compound; space group; case; method; remark; result
tetragonal GdVO4; P4/nbm, tetragonal; -1% axial strain in the [110] direction; PBEsol+U; -; largest spin moment on one atom 6.848 μB
W2Zr2S7Se; P3m1; -; rVV10; -; "elastic constant C33 52.97 GPa; elastic constant C44 6.93 GPa; Poisson's ratio (Hill average) 0.312"
hexagonal YNi3Cu2; P6/mmm, hexagonal; -; HSE06; without LO-TO splitting; highest zone-center phonon 301 cm-1
rhombohedral YMn2Zn; R3m, rhombohedral; -; AM05; -; "density of states within about 0.2 eV of the Fermi level 0.830 states/eV per atom; mean Fermi velocity 2.427 10⁵ m/s; largest spin moment on one atom 0.067 μB"
TaMo5Ir2; P-4m2; -; MACE-MPA-0 (machine-learned potential); -; bulk modulus 256 GPa
tetragonal CsRbCa2Sb2; P4mm, tetragonal; -; BLYP; -; "lowest optical phonon at the zone centre (negative if imaginary) 38.50 cm⁻¹; mean electronic relative permittivity 6.059; long-wavelength refractive index (mean over directions) 2.462; birefringence (extraordinary less ordinary index) -0.168"
orthorhombic ordered CdS0.25Te0.75; Pmm2, orthorhombic; -; r²SCAN+D3(BJ)-ATM; -; volume 32.1 Å³/atom
monoclinic Sr2ThLi2Te5; C2/m, monoclinic; -; PBEsol; -; bulk modulus 35 GPa
tetragonal Cd4SSeTe2; P-42m, tetragonal; -; evGW@r²SCAN; -; calculated band gap 1.42 eV
trigonal La3As2P; P-3m1, trigonal; -; MACE-MPA-0 (machine-learned potential); -; "elastic constant C44 52.70 GPa; Poisson's ratio (Hill average) 0.222; longitudinal speed of sound in a polycrystal 4.630 km/s; transverse speed of sound in a polycrystal 2.768 km/s; elastic Debye temperature 296.6 K"
monoclinic Ba4Cd2Sb3P; Cm, monoclinic; -; PBEsol; without LO-TO splitting; highest zone-center phonon 231 cm-1
monoclinic Fe2Pt3Co; C2/m, monoclinic; -; PBEsol; -; "density of states within about 0.2 eV of the Fermi level 0.823 states/eV per atom; spin polarisation near the Fermi level -51.06 %; shear modulus (Hill average) 111.8 GPa; Young's modulus (Hill average) 289.4 GPa; largest spin moment on one atom 2.987 μB; Poisson's ratio (Hill average) 0.294"
monoclinic CaBiSe3; C2/m, monoclinic; -; LDA; -; electron effective mass 0.38 m_e
monoclinic AlTe; C2/m, monoclinic; -; HSE06; -; calculated band gap 0.00 eV
tetragonal Sr2Pd; I4/mcm, tetragonal; -; HSE06; -; calculated band gap 0.00 eV
KAgTe; P-6m2; -; r2SCAN; -; electron effective mass 0.10 m_e
rhombohedral Pb4SnS5; R-3m, rhombohedral; -; PBEsol; without LO-TO splitting; highest zone-center phonon 234 cm-1
hexagonal Ba2Ag2AsP; P-6m2, hexagonal; -; PET-MAD-S 1.6 (machine-learned potential); -; "elastic constant C44 30.82 GPa; Poisson's ratio (Hill average) 0.232; longitudinal speed of sound in a polycrystal 4.008 km/s; transverse speed of sound in a polycrystal 2.368 km/s; elastic Debye temperature 260.5 K"
orthorhombic perovskite KNbO3; -; (001) biaxial strain, ε = +1.2%; MACE-MPA-0 (machine-learned potential); -; "energy relative to the unstrained cell 3.245 meV/atom; mean in-plane stress, positive in tension 3.102 GPa"
cubic Mg3MnO4; Pm-3m, cubic; -; HSE06; -; magnetic moment 0.00 μB/atom
HfSe; P-6m2; -; LDA; -; density of states within about 0.2 eV of the Fermi level 0.075 states/eV per atom
orthorhombic Sc2Ni2Si; Immm, orthorhombic; -; r2SCAN; -; density of states within about 0.2 eV of the Fermi level 0.732 states/eV per atom
SrZnO2; R-3m; -; PBEsol; without LO-TO splitting; highest zone-center phonon 759 cm-1
monoclinic HfS2; C2/m, monoclinic; -; TASK; -; calculated smallest direct gap 2.043 eV